Computed values

VRh [P4/mmm], (101) surface, 6.5 Å film; PBEsol; average DOS within approximately ±0.2 eV of the Fermi level: 1.264 states/eV per atom
AlCuZn$_2$ (100) [Pmmn], t$_{film}$ = 4.3 Å; LDA; average DOS within approximately ±0.2 eV of the Fermi level: 0.349 states/eV per atom
Mg$_2$SrY (110) [P4/mmm], t$_{film}$ = 5.6 Å; LDA; average DOS within approximately ±0.2 eV of the Fermi level: 1.090 states/eV per atom
Pd$_7$Si$_2$Y (100) [I4/mmm], t$_{film}$ = 4.0 Å; r2SCAN+D3(BJ); average DOS within approximately ±0.2 eV of the Fermi level: 0.432 states/eV per atom
Ca$_3$Mg$_4$ (101) [I4/mmm], t$_{film}$ = 11.1 Å; WC (remark: doubtful); average DOS within approximately ±0.2 eV of the Fermi level: 0.744 states/eV per atom
Au$_2$NiPdSn$_6$ (010) [P2$_1$/c], t$_{film}$ = 9.6 Å; r2SCAN+rVV10; average DOS within approximately ±0.2 eV of the Fermi level: 0.453 states/eV per atom
Mn2Fe [C2/c], (001) surface, 9.8 Å film; r2SCAN+rVV10; average DOS within approximately ±0.2 eV of the Fermi level: 1.242 states/eV per atom
Ir$_2$MgSn$_2$ [P-3m1]; r2SCAN+SOC; average DOS within approximately ±0.2 eV of the Fermi level: 0.404 states/eV per atom
Ni3Ge2 [Pmma]; r2SCAN; average DOS within approximately ±0.2 eV of the Fermi level: 0.499 states/eV per atom
Cu$_2$GaY$_2$ [Cmmm]; optPBE-vdW; average DOS within approximately ±0.2 eV of the Fermi level: 0.708 states/eV per atom
Ir$_4$Mo$_5$Rh (110) [P4/mmm], t$_{film}$ = 3.9 Å; r2SCAN; average DOS within approximately ±0.2 eV of the Fermi level: 0.849 states/eV per atom
Hf$_2$N$_3$Y$_2$ (001) [C2/m], t$_{film}$ = 16.4 Å; LDA; average DOS within approximately ±0.2 eV of the Fermi level: 0.478 states/eV per atom
IrO$_4$W (010) [Cmmm], t$_{film}$ = 10.0 Å; LDA; average DOS within approximately ±0.2 eV of the Fermi level: 0.387 states/eV per atom
BaIrNiSi$_2$ (100) [I-4m2], t$_{film}$ = 6.0 Å; HSE06; average DOS within approximately ±0.2 eV of the Fermi level: 0.331 states/eV per atom
CuHfZn [P-6m2]; HSE06; average DOS within approximately ±0.2 eV of the Fermi level: 0.615 states/eV per atom; Fermi velocity averaged over the Fermi surface: 5.464 10⁵ m/s
AuGeHf$_4$N$_2$ [P-6m2]; PBEsol; average DOS within approximately ±0.2 eV of the Fermi level: 0.356 states/eV per atom; G$_{VRH}$: 92.30 GPa; Hill-averaged Young's modulus: 237.9 GPa; c$_{11}$: 293.1 GPa; c$_{12}$: 119.5 GPa; c$_{13}$: 136.8 GPa
BrEu$_2$P (11-20) [R-3m], t$_{film}$ = 6.3 Å; r2SCAN; average DOS within approximately ±0.2 eV of the Fermi level: 1.330 states/eV per atom; near-E$_F$ spin polarization: 100 %; maximum spin magnetic moment on a single atom: 6.604 μ_B
ScZn$_6$Zr$_2$, (10-10)-oriented slab, t$_{film}$ ≈ 13 Å, surface ∥ parent {11-20}_hex, Li replacing the outermost Zn; HISS; average DOS within approximately ±0.2 eV of the Fermi level: 0.734 states/eV per atom
Ga$_6$PdRu$_5$ (001) [Immm], t$_{film}$ = 12.7 Å; HSE12s; average DOS within approximately ±0.2 eV of the Fermi level: 0.410 states/eV per atom
CoFe [Pm-3m], (110) surface, 4.0 Å film; HSE06; average DOS within approximately ±0.2 eV of the Fermi level: 0.191 states/eV per atom; near-E$_F$ spin polarization: 9.50 %; maximum spin magnetic moment on a single atom: 3.312 μ_B
CuNi$_8$ (110) [I4/mmm], t$_{film}$ = 5.2 Å; PBEsol; average DOS within approximately ±0.2 eV of the Fermi level: 1.601 states/eV per atom; near-E$_F$ spin polarization: -73.76 %; maximum spin magnetic moment on a single atom: 0.756 μ_B
CoPdSb$_2$ (10-10) [P-3m1], t$_{film}$ = 6.8 Å; r2SCAN; average DOS within approximately ±0.2 eV of the Fermi level: 0.783 states/eV per atom
Al$_3$PdSi$_2$Y$_3$, (10-10)-oriented slab, ~12 Å thick, indexed on the ordered crystal's axes, outermost Y replaced by Lu; HSE06; average DOS within approximately ±0.2 eV of the Fermi level: 0.203 states/eV per atom
SnTiZr [P-62m]; HSE06; average DOS within approximately ±0.2 eV of the Fermi level: 0.493 states/eV per atom
HfPo (10-10) [P6$_3$/mmc], t$_{film}$ = 12.8 Å; r2SCAN+SOC; average DOS within approximately ±0.2 eV of the Fermi level: 0.265 states/eV per atom
In$_3$Ir (001) [Cmcm], t$_{film}$ = 8.7 Å; optPBE-vdW; average DOS within approximately ±0.2 eV of the Fermi level: 0.490 states/eV per atom
AuCu (110) [I4$_1$/amd], t$_{film}$ = 12.0 Å; r2SCAN+D3(BJ)-ATM; average DOS within approximately ±0.2 eV of the Fermi level: 0.268 states/eV per atom
C$_3$Hf$_3$N$_2$Nb$_2$ (110) [I4/mmm], t$_{film}$ = 9.0 Å; PBEsol; average DOS within approximately ±0.2 eV of the Fermi level: 0.289 states/eV per atom
AsBi$_3$Se$_2$ (010) [C2/c], t$_{film}$ = 13.8 Å; HISS; average DOS within approximately ±0.2 eV of the Fermi level: 0.361 states/eV per atom
CaPd$_2$Sn [P6$_3$/mmc]; HSE06; average DOS within approximately ±0.2 eV of the Fermi level: 0.450 states/eV per atom
Ca$_3$Ga$_2$Ge$_2$ (010) [Immm], t$_{film}$ = 11.1 Å; HSEsol; average DOS within approximately ±0.2 eV of the Fermi level: 0.310 states/eV per atom
Mn4CoAl5 [P4/mmm]; PBEsol; average DOS within approximately ±0.2 eV of the Fermi level: 0.467 states/eV per atom; near-E$_F$ spin polarization: -27.37 %; G$_{VRH}$: 95.82 GPa; Hill-averaged Young's modulus: 237.5 GPa; c$_{11}$: 309.6 GPa; c$_{12}$: 64.05 GPa